Formula & Symmetry & System & Functional & Remark & Result \\
\hline
4H-silicon carbide & - & F in an interstitial position, in the lowest-energy configuration along its migration path & DFT-PBEsol & a rival form or path lies close; not checked against measurements & relaxation volume in charge state -1 with the Fermi level at the valence band maximum 8.8 Å^3; Ω$_{rel}$ for q = -1 with E$_{F}$ at the conduction-band minimum 8.6 Å^3 \\
diamond cubic Si & Fd-3m & interstitial Rh, in its lowest form at each charge & DFT-HSE06 & - & relaxation volume ΔV$_{rel}$ of the 0 charge state 4.1 Å^3; biaxial strain coefficient of the defect formation energy ((001) plane, tensile positive), lowest value over all orientations, charge state 0 -50 meV/%; maximum dE_f/dε over defect orientations for biaxial tensile strain in the (001) plane, charge state 0 7 meV/%; minimum ∂E$_{form}$/∂ε over orientations, uniaxial tension along [110] with lateral relaxation, charge state 0 -23 meV/%; dE_f/dε for uniaxial stress ∥ [110] (ε > 0 in tension, q = 0, max. over orientations) 13 meV/% \\
polar orthorhombic hafnium oxide & Pca2$_{1}$, No. 29 & Hf vacancy defect, ground-state configuration in each charge state & DFT-HSE06 & a doubtful state; an unsure charge correction; not checked against measurements & relaxation volume in charge state -4 with the Fermi level at the valence band maximum 11.3 Å^3; Ω$_{rel}$ for q = -4 with E$_{F}$ at the conduction-band minimum 5.7 Å^3 \\